At the PET-OMat-S (machine-learned potential) level, HfPdNi2Si4 (Pm, #6) (uniaxial strain ∥ [001]: +1.2%) shows an E_strain of 0.408 meV/atom and a uniaxial tensile stress (negative in compression) of 0.848 GPa.
According to CHGNet 0.3.0 (machine-learned potential), UCo3 (R-3m, #166) (under biaxial strain of +4.5% in the (0001) plane) has an E_strain of 29.74 meV/atom and a half-trace of the in-plane stress tensor (compression negative) of 7.370 GPa.
According to PET-OMat-S (machine-learned potential), CrAu5 (Cmmm, #65) (uniaxial strain ∥ [010]: -3.6%) has an E_strain of 2.979 meV/atom and a uniaxial tensile stress (negative in compression) of -1.362 GPa.
According to r²SCAN, Ni5AgIn9 (P31m, #157) (+2% biaxial strain parallel to (0001), zero out-of-plane strain) (remark: doubtful) has an E_strain of 10.28 meV/atom.
According to PET-OMat-S (machine-learned potential), RbPrS2 (R-3m, #166) (under biaxial strain of +1.5% in the (0001) plane) has an E_strain of 3.571 meV/atom and a half-trace of the in-plane stress tensor (compression negative) of 1.238 GPa.
According to PET-OMAD-S (machine-learned potential), Ca4HfPtO8 (P2/m, #10) (under biaxial strain of -3% in the (010) plane) has an E_strain of 19.19 meV/atom and a half-trace of the in-plane stress tensor (compression negative) of -8.349 GPa.
At the MACE-MPA-0 (machine-learned potential) level, Co2AlSi2 (P-3m1, #164) (-3% biaxial strain parallel to (0001), zero out-of-plane strain) shows an E_strain of 30.70 meV/atom and a half-trace of the in-plane stress tensor (compression negative) of -14.24 GPa.
According to rev-vdW-DF2, GeAs4STe6 (P-3m1, #164) (under biaxial strain of +0.5% in the (0001) plane) has an E_strain of 0.356 meV/atom and a half-trace of the in-plane stress tensor (compression negative) of 0.442 GPa.
According to MACE-MPA-0 (machine-learned potential), CdSr2RhO5 (Immm, #71) (-2.25% biaxial strain parallel to (001), zero out-of-plane strain) has an E_strain of 11.14 meV/atom and a half-trace of the in-plane stress tensor (compression negative) of -5.831 GPa.
According to PET-OMAD-S (machine-learned potential), Ba4Zn3Al (Pmm2, #25) (shear strain of +2.25% between the [100] and [001] directions) has an E_strain of 0.240 meV/atom and a shear stress of 0.120 GPa.
According to PET-MAD-S 1.6 (machine-learned potential), Zn3Ga2Se6 (R3, #146) (under biaxial strain of +2% in the (10-10) plane) has an E_strain of 5.422 meV/atom and a half-trace of the in-plane stress tensor (compression negative) of 1.794 GPa.
According to PET-OMat-S (machine-learned potential), ordered NiGe0.5Si0.5 (P4/nmm, #129) (under biaxial strain of -3% in the (001) plane) has an E_strain of 16.95 meV/atom and a half-trace of the in-plane stress tensor (compression negative) of -7.453 GPa.